Task: estimate the GGA-PBE result for cubic vacancy-ordered double perovskite SnRb2I6.
Answer: calculated least direct gap 0.14 eV

Measurements on ThSi (Pnma) find a formation enthalpy of -126 kJ/mol (298 K).
Q: What does r2SCAN meta-GGA give for orthorhombic ThSi (Cmcm)?
A: The formation energy is -0.70 eV/atom.

Task: estimate the r2SCAN meta-GGA result for Sr2Ti3O8 (C2/m).
Answer: net magnetic moment 0.00 μB/atom

Q: What does r2SCAN meta-GGA give for orthorhombic Mn4Hf2Si3 (Amm2) (remark: the magnetic order is undecided)?
A: The largest atomic moment is 3.39 μB, the magnetisation is 0.96 T, the size of the spin polarisation at Fermi level is 49 % and the lead of parallel spins over the best other order is 0.7 meV per magnetic atom.